Compound	System	Method	Remark	C_Q (e²qQ/h) of ⁷¹Ga [MHz]
amorphous InGaZnO4	Ga atom (bonded to 4 O; 3.93 Å from the defect) at an O vacancy holding one H (charge -1; as H on metal; the missing O was bonded to 1 In and 2 Zn; nearest metals Zn at 1.9 Å, In at 2.2 Å, Zn at 2.4 Å, Ga at 3.0 Å and Zn at 3.5 Å)	LAK on r2SCAN geometries	such values missed their lab check; a learned potential made the glass; metals trap two of the electrons, and in HSE06 such forms are almost never as stable as charge +1; the sign means little, as η is near 1	-7.2